## NiCoTi2Si2 [Pmc2_1, No. 26], neutral antisite Co on the Ni sublattice (CoNi), periodic cell with 24 atoms
r²SCAN+rVV10 results
remark: doubtful: the average over energy may be far from the value at the Fermi level itself, and can even change the other way
electronic DOS in a window of about ±0.4 eV centered on the Fermi energy: 0.690 states/eV per atom

## Ni5Pd2PtSi4 [Pm, No. 6], Ga dopant on a Si site (GaSi) (next to 5 Ni, 2 Pd and 2 Pt), 1/8 substitution
GGA-PBEsol results
electronic DOS in a window of about ±0.4 eV centered on the Fermi energy: 0.328 states/eV per atom

## Ag3RhCa4 [R-3m, No. 166], (10-10)-oriented surface, 7.3 Å thin film
GGA-PBEsol results
surface energy per unit area: 0.8 J/m²

## In2YKI6 [R3, No. 146], neutral missing In atom (VIn) (site 2 of 2), periodic cell with 30 atoms
WC results
total spin moment ms of the cell: 0.998 μ_B
maximum site-projected spin moment: 0.306 μ_B